First-principles data

r2SCAN run on KNaTiO3 (C2/c, No. 15) finished: mass density = 3.07 g/cm³, energy above the convex hull of competing phases = -18 meV per atom, cohesive energy = 5.20 eV per atom
r2SCAN+rVV10 run on cadmium arsenate (P2_1/c, No. 14) finished: mass density = 5.71 g/cm³, energy above the convex hull of competing phases = -14 meV per atom, cohesive energy = 4.00 eV per atom
r2SCAN+rVV10 run on Ca5Sb2Te2 (C2/m, No. 12) finished: mass density = 3.56 g/cm³, energy above the convex hull of competing phases = 177 meV per atom, cohesive energy = 3.78 eV per atom
r2SCAN run on full-Heusler Sr2AuBi finished: mass density = 7.63 g/cm³, energy above the convex hull of competing phases = 37 meV per atom, cohesive energy = 3.30 eV per atom
r2SCAN+rVV10 run on cubic barium fluoride finished: mass density = 4.97 g/cm³, energy above the convex hull of competing phases = -836 meV per atom, cohesive energy = 5.56 eV per atom; vs measured: density 4.88 g/cm³ (single crystal), cohesive energy 5.297 eV per atom
PBEsol run on V4SiC2 (Cmcm) finished: mass density = 5.69 g/cm³, energy above the convex hull of competing phases = 54 meV per atom, density of states at the Fermi level = 0.56 per eV per atom
PBEsol run on RbY3Pt8 (R3m, No. 160) finished: mass density = 14.20 g/cm³, density of states at the Fermi level = 0.75 per eV per atom
r2SCAN+rVV10 run on In15CrSe16S8 (Cm, No. 8) finished: mass density = 4.22 g/cm³, energy above the convex hull of competing phases = 121 meV per atom, cohesive energy = 3.39 eV per atom
r2SCAN run on MnCo5Ga2 (P4/mmm, No. 123) finished: mass density = 8.81 g/cm³, energy above the convex hull of competing phases = -25 meV per atom, cohesive energy = 4.24 eV per atom, density of states at the Fermi level = 0.38 per eV per atom
r2SCAN+rVV10 run on La2Ni2In (P4/mbm, No. 127) finished: mass density = 7.65 g/cm³, energy above the convex hull of competing phases = 11 meV per atom, cohesive energy = 4.62 eV per atom, density of states at the Fermi level = 0.68 per eV per atom
r2SCAN+rVV10 run on Nd3NS3 (Pnma, No. 62) finished: mass density = 5.64 g/cm³, energy above the convex hull of competing phases = -12 meV per atom
r2SCAN run on Cu6SnO8 (Fm-3m, No. 225) finished: mass density = 5.46 g/cm³, energy above the convex hull of competing phases = 51 meV per atom, cohesive energy = 4.23 eV per atom
r2SCAN run on Ca4AuZn3 (Pmm2, No. 25) finished: mass density = 4.43 g/cm³, energy above the convex hull of competing phases = 20 meV per atom, cohesive energy = 2.43 eV per atom, density of states at the Fermi level = 0.68 per eV per atom
r2SCAN+rVV10 run on Ag2GaAlSe4 (I-4, No. 82) finished: mass density = 5.35 g/cm³, energy above the convex hull of competing phases = 1 meV per atom, cohesive energy = 3.60 eV per atom
LDA run on Ti2MoIr (Fm-3m, No. 225) finished: mass density = 11.08 g/cm³, energy above the convex hull of competing phases = -39 meV per atom, density of states at the Fermi level = 0.93 per eV per atom
optB86b-vdW run on NdTe2Se (Cmcm, No. 63) finished: mass density = 6.85 g/cm³, energy above the convex hull of competing phases = -20 meV per atom, density of states at the Fermi level = 0.17 per eV per atom
r2SCAN+rVV10 run on ScHf2Sb (I-4, No. 82) finished: mass density = 9.70 g/cm³, energy above the convex hull of competing phases = 73 meV per atom, cohesive energy = 5.64 eV per atom, density of states at the Fermi level = 0.79 per eV per atom
r2SCAN run on CaMg6Zn2 (P-31m, No. 162) finished: mass density = 2.68 g/cm³, energy above the convex hull of competing phases = 113 meV per atom, cohesive energy = 1.70 eV per atom, density of states at the Fermi level = 0.44 per eV per atom
r2SCAN run on Ba2Zr3RuF20 (P1, No. 1) finished: mass density = 4.30 g/cm³, energy above the convex hull of competing phases = 51 meV per atom, cohesive energy = 5.42 eV per atom
r2SCAN run on Ir2Pt (P-3m1, No. 164) finished: mass density = 22.02 g/cm³, energy above the convex hull of competing phases = 47 meV per atom, cohesive energy = 6.60 eV per atom, density of states at the Fermi level = 1.11 per eV per atom
r2SCAN run on ZnAlON (Pna21) finished: mass density = 4.59 g/cm³, energy above the convex hull of competing phases = -11 meV per atom, cohesive energy = 4.87 eV per atom
r2SCANh run on Be7Cd8SnGe16P32 (C2, No. 5), no spin finished: mass density = 4.16 g/cm³
r2SCAN run on Sc4HfN4 (R-3m) finished: mass density = 5.91 g/cm³, energy above the convex hull of competing phases = 47 meV per atom, cohesive energy = 6.53 eV per atom, density of states at the Fermi level = 0.36 per eV per atom
r2SCAN run on BaIrGa3 (Imma, No. 74) finished: mass density = 8.06 g/cm³, energy above the convex hull of competing phases = 0 meV per atom, cohesive energy = 4.12 eV per atom, density of states at the Fermi level = 0.27 per eV per atom
r2SCAN+rVV10 run on CdInGeAs3 (Cm) finished: mass density = 5.56 g/cm³, energy above the convex hull of competing phases = 29 meV per atom, cohesive energy = 3.05 eV per atom, density of states at the Fermi level = 0.04 per eV per atom
r2SCAN+rVV10 run on SrCoOS (P6_3mc, No. 186) finished: mass density = 4.43 g/cm³, energy above the convex hull of competing phases = 23 meV per atom, cohesive energy = 5.06 eV per atom
r2SCAN run on Pr3CdN (Pm-3m, No. 221) finished: mass density = 6.95 g/cm³, energy above the convex hull of competing phases = -28 meV per atom, density of states at the Fermi level = 0.67 per eV per atom
r2SCAN run on Sr6Nb2O11 (P1, No. 1) finished: mass density = 5.03 g/cm³, energy above the convex hull of competing phases = -7 meV per atom, cohesive energy = 6.03 eV per atom
r2SCAN run on strontium lanthanum aluminate (I4mm, No. 107) finished: mass density = 5.94 g/cm³, energy above the convex hull of competing phases = 5 meV per atom, cohesive energy = 6.40 eV per atom; vs measured: SrLaAlO4 (tetragonal, I4/mmm): density 5.93 g/cm³
r2SCAN run on Fe14CoGe (Cmmm, No. 65) finished: mass density = 8.04 g/cm³, energy above the convex hull of competing phases = 14 meV per atom, cohesive energy = 4.67 eV per atom, density of states at the Fermi level = 0.49 per eV per atom
r2SCAN run on iron monoaluminide (P4/mmm, No. 123) finished: mass density = 5.46 g/cm³, cohesive energy = 4.33 eV per atom, density of states at the Fermi level = 0.50 per eV per atom; vs measured: FeAl (Pm-3m): density 5.56 g/cm³
r2SCAN run on monoclinic SrBiO3 finished: mass density = 7.39 g/cm³, energy above the convex hull of competing phases = -3 meV per atom, cohesive energy = 4.52 eV per atom